Calculated properties

r²SCAN+rVV10 gives LiCu2Cd2In3Se8 in Pmm2 a density of 5.42 g cm⁻³, an energy above the lowest-energy combination of other phases of 23 meV per atom and a cohesive energy of the solid of 3.32 eV per atom.
r²SCAN predicts that FeRhAl2 in I4/mmm has a formation energy per atom of -0.7 eV per atom.
r²SCANh gives Mg15Hf16OsN32 in P-4m2 a computed energy band gap of 1.7 eV.
r²SCAN+D4 predicts that the (001) facet of La12H(NH)(NH2)3As10 in P1 (remark: may be polar) has a surface energy σ of 0.3 J m⁻².
r²SCAN predicts that Y3Pa3Ge2Si9 in Imm2 has a G-modulus of 48 GPa and a Young's modulus E of 126 GPa.
r²SCAN+rVV10 gives a neutral vacant Te site in Mg5Zn2As2Te4 in P-3m1 a change in total supercell magnetisation on introducing a vacancy of 0.00 Bohr magnetons.
r²SCAN predicts that BaLuHO2 in P4/mmm has a G-modulus of 69 GPa and a Young's modulus E of 169 GPa.
RPA, on RPBE's structures gives the (0001) surface of D024 HfPd3 in P63/mmc (sites: 2) a ΔE_H* (RPA) of -0.66 eV, an adsorption energy of CO in the random phase approximation of -0.64 eV and a RPA relative adsorption energy Ead(H) − Ead(CO) of -0.02 eV.
r²SCAN gives La2AlO3N in I4mm a V/N of 13 A^3/atom.
HSE06 gives Li47TcO23N in Pm a computed energy band gap of 1.9 eV.
r²SCAN predicts that an interstitial He atom in FePtP6 in P2/c (remark: in a cell of 32 atoms) has a single-atom helium binding energy in the host of -1.37 eV and an excess volume of the cell with one added He atom over the pristine cell of 4.3 Å³.
r²SCAN gives the (130) facet of Ta5Zn in Cmmm a surface energy σ of 2.6 J m⁻².
r²SCAN predicts that zinc-blende InAs in F-43m has an electronic contribution to the dielectric constant from r2SCAN of 12.94. When InAs (F-43m) is measured, the electronic permittivity is 12.3 (table mostly at 300 K).
r²SCAN predicts that Ba5BiMo4O8F21 in P1 has a self-trapping energy EST of a hole of 1.23 eV and a separation between the STH level and the top of the valence band of 2.65 eV.
r²SCAN gives Nb3Cd in P4/nmm a density of 8.63 g cm⁻³, an energy above the lowest-energy combination of other phases of 79 meV per atom, a cohesive energy of the solid of 5.01 eV per atom and a Fermi-level density of states of 0.82 per eV per atom.
r²SCAN gives β-tantalum in P42/mnm a magnetic moment of 0.0 μB/atom.